Simulation summary

Formula	Space group	Case	Functional	Remark	Result
cubic TiV2Mo	#225	(110) face, 6.5 Å slab	DFT-HSE06	doubtful: it includes the strain energy of another functional's geometry	surface energy 2.49 J/m²
PdAu3Ag5Sn3	P3m1	In substituting for Pd, 1 in 4	DFT-HSE06	-	density of states within about 0.4 eV of the Fermi level 0.290 states/eV per atom
tetragonal CoIrPd6Zn8	#139	-	MACE-MPA-0 (machine-learned potential)	doubtful: it relaxed to a cell whose proportions differ from the given one's by over 8%	shear modulus (Hill average) 30.64 GPa; Young's modulus (Hill average) 85.33 GPa; highest zone-centre vibration of the computed cell 205.0 cm⁻¹; Poisson's ratio (Hill average) 0.393; longitudinal speed of sound in a polycrystal 4.087 km/s; transverse speed of sound in a polycrystal 1.718 km/s
rhombohedral IrCoNi2Al4	#166	point defect Pd_Ir, site fraction 1/4	DFT (LDA)	doubtful: it includes the strain energy of another functional's geometry	substitution energy 0.10 eV
tetragonal W8Cr	#139	-	DFT-HSE06	-	calculated band gap 0.00 eV
V2Fe3Al	-	(101)-oriented film, approx. thickness: 11 Å, orientation: {310} (parent cubic basis), substitution: Co for outermost Fe	PBEsol+DMFT	-	largest lasting moment of a d shell in the paramagnet 0.411 μB; largest instantaneous moment of a d shell 1.954 μB; mass enhancement of the quasiparticles 1.512
rhombohedral Zr3TaC2N2	#166	-	PET-OMAD-S (machine-learned potential)	-	bulk modulus 246 GPa
monoclinic ScPdIn2	#12	(110) face, 4.5 Å slab	HSE12	doubtful: it includes the strain energy of another functional's geometry	surface energy 1.07 J/m²
monoclinic ordered In0.5Ga0.5Se0.875Te0.125	#6	-	DFT (LDA)	-	calculated widest gap near the Fermi level 0.327 eV; calculated gap between filled and empty levels 0.327 eV
orthorhombic GaAl2As3	#36	(100) face, 12.0 Å slab	PBEsol+D3(BJ)	-	electron affinity 3.87 eV
tetragonal Zr4TaNb4V3N4	#107	-	SevenNet-l3i5 (machine-learned potential)	-	transverse speed of sound in a polycrystal 2.796 km/s; elastic Debye temperature 381.1 K
tetragonal Ca2Ni3P4	#115	neutral point defect V_Ca, supercell size: 36 atoms	DFT-PBEsol	-	density of states within about 0.4 eV of the Fermi level 0.539 states/eV per atom
monoclinic In2Te4S	#12	-	DFT (LDA)	doubtful: it includes the strain energy of another functional's geometry	energy of mixing from In2Te5 and In2S5 in the C2/m structure 82.24 meV/atom
cubic Au3NbTe4	#215	point defect Bi_Te, site fraction 1/16	DFT (LDA)	-	calculated widest gap near the Fermi level 0.830 eV; calculated gap between filled and empty levels 0.000 eV
monoclinic CsC2N5	#15	(001) face, 12.0 Å slab	DFT (LDA)	doubtful: it includes the strain energy of another functional's geometry	surface energy 0.16 J/m²
tetragonal CoNiCu	#129	(100) face, 6.2 Å slab	rev-vdW-DF2	doubtful: it includes the strain energy of another functional's geometry	surface energy 2.39 J/m²
Rh8Pd	I4/mmm	(110) surface, 11.4 Å film	DFT-r2SCAN	-	work function 5.12 eV
hexagonal Y5Si3	#193	point defect Cu_Si, site fraction 1/12	DFT-r2SCAN	-	lattice constant a 8.445 Å; lattice constant c 6.417 Å; mean distance from the doped site to its 11 nearest neighbours 3.208 Å; change in volume per atom 0.179 %
Be3ZnCd2Se3Te3	P31m	-	DFT-PBEsol	-	bulk modulus 57 GPa
monoclinic WAs4	#15	-	DFT-r2SCAN	-	density of states within about 0.4 eV of the Fermi level 0.242 states/eV per atom
Na3Tl2Br5	C2/m	(100) surface, 18.9 Å film	DFT-HSE06	-	calculated band gap 4.23 eV
rhombohedral SrCa2Zn2Si2	#166	(11-20) face, 4.2 Å slab	r2SCAN+SOC	-	density of states within about 0.2 eV of the Fermi level 0.773 states/eV per atom
trigonal ordered MoVS0.5Te3.5	#156	point defect Fe_V (6-fold site), site fraction 1/6	rVV10	doubtful	substitution energy 0.51 eV
rhombohedral LaAgSeTe	#166	(11-20) face, 4.7 Å slab	HISS	-	calculated smallest direct gap 2.674 eV
orthorhombic RbAgO2	#63	(100) face, 7.0 Å slab	HISS	-	calculated smallest direct gap 3.266 eV
Rb5AgAs2	R-3m	Sn substituting for As, 1 in 8	DFT (LDA)	doubtful: it includes the strain energy of another functional's geometry	substitution energy 1.35 eV
tetragonal HfPdCu	#129	neutral point defect V_Cu, supercell size: 24 atoms	DFT-r2SCAN	-	density of states within about 0.4 eV of the Fermi level 0.350 states/eV per atom
wurtzite-stannite copper zinc silicon selenide	-	point defect Mn_Si, site fraction 1/4	r2SCAN+rVV10	doubtful: it includes the strain energy of another functional's geometry	substitution energy -0.08 eV
rhombohedral Sc4RhZnGa2	#166	neutral point defect Ga_Rh, supercell size: 32 atoms	DFT-r2SCAN	-	density of states within about 0.4 eV of the Fermi level 0.485 states/eV per atom
Hf2ZrRhAu2Al3	Amm2	Ti substituting for Zr, 1 in 4	DFT-r2SCAN	-	density of states within about 0.4 eV of the Fermi level 0.481 states/eV per atom
BaO8Cl2	Fddd	-	SCAN+rVV10	-	calculated widest gap near the Fermi level 6.583 eV; calculated gap between filled and empty levels 6.583 eV
tetragonal Mg2In9Bi	#123	point defect Cd_Mg, site fraction 1/4	DFT-r2SCAN	-	change in volume per atom 0.721 %